DFT results

Q: What does r²SCAN+rVV10 with HSE06 band edges give for P21/c LaTaO4(100) on P213 ZrOS(110)?
A: The VBO (film relative to the substrate) is -2.06 eV and the CBO (film relative to the substrate) is -0.54 eV.